{"compound": "Rb₂US₄", "space_group": "I4/mmm", "method": "HSE06", "calculated band gap [eV]": 1.4}
{"compound": "MgPdAu₆", "space_group": "P6̄m2", "method": "r2SCAN", "real part of the dielectric function at 633 nm": -11, "absorptive part ε_2 of the complex permittivity for 633 nm light": 11}
{"compound": "Zr₈Al₂C₃N₃", "space_group": "P3̄m1", "method": "r2SCAN", "zirconium 4d density of states at the Fermi energy per eV per zirconium atom": 0.45, "aluminum 3p density of states at the Fermi energy per eV per aluminum atom": 0.18, "carbon 2p density of states at the Fermi energy per eV per carbon atom": 0.046, "nitrogen 2p density of states at the Fermi energy per eV per nitrogen atom": 0.056}
{"compound": "Ca₄AlSn₃", "space_group": "I4/mcm", "method": "r2SCAN", "Bader partial charge averaged over Ca sites [e]": 1.32, "Bader partial charge averaged over Al sites [e]": 0.55, "Bader partial charge averaged over Sn sites [e]": -1.95}
{"compound": "Ba₂ZnBiP", "space_group": "P2₁/m", "method": "r²SCAN shifted to the HSE06 gap + spin-orbit coupling", "refractive index extrapolated to infinite wavelength": 3.26, "high-frequency dielectric constant": 10.7, "n(589 nm)": 3.18, "zero-frequency electronic birefringence Δn(0)": 0.873, "optical birefringence at 589 nm": 0.681, "optical absorption edge at 1 μm⁻¹ (direct transitions only) [eV]": 0.96}
{"compound": "Ba3RhPd", "space_group": "P21/m", "method": "r2SCAN", "number of 5p electrons per barium atom in filled states": 6.0, "centroid of the occupied Ba 5p PDOS (E_F = 0) [eV]": -14.23, "number of 4d electrons per rhodium atom in filled states": 8.7, "centroid of the occupied Rh 4d PDOS (E_F = 0) [eV]": -2.18, "number of 4d electrons per palladium atom in filled states": 9.7, "centroid of the occupied Pd 4d PDOS (E_F = 0) [eV]": -2.63}
{"compound": "Mg2Ni4Ga3", "space_group": "Cmce", "method": "r2SCAN", "zz component of the Mg electric-field-gradient tensor in its principal axis system [×10²¹ V/m²]": 0.82, "Mg quadrupolar asymmetry parameter η_Q": 0.63, "absolute value of the nuclear quadrupole coupling constant of magnesium [MHz]": 3.96, "Mg NQR frequency ν_NQR (highest line) [MHz]": 1.11}
{"compound": "RaUBr₆", "space_group": "Cc", "method": "r²SCAN+rVV10", "calculated band gap [eV]": 1.1}
{"compound": "BaCoCm₂O₅", "space_group": "Immm", "method": "HSE06", "calculated band gap [eV]": 3.1}
{"compound": "RbInUBr6", "space_group": "P-31c", "method": "r²SCAN+U", "calculated min. direct gap [eV]": 1.43, "calculated band gap with SOC [eV]": 1.22}
{"compound": "K₂CeO₃", "space_group": "C2/m", "method": "r2SCAN", "density-of-states mass of conduction electrons [m_e]": 23, "300 K effective density of conduction-band states N_C [cm⁻³]": 2.7e+21, "ΔE to next CB [eV]": 0.00, "effective mass of holes [m_e]": 7.1, "m_dh* [m_e]": 6.5, "effective density of states for holes at T = 300 K [cm⁻³]": 4.1e+20}
{"compound": "WRu₂P", "space_group": "P4/mmm", "method": "r2SCAN", "Ru–P nearest-neighbor distance [Å]": 2.45, "W–Ru nearest-neighbor distance [Å]": 2.79}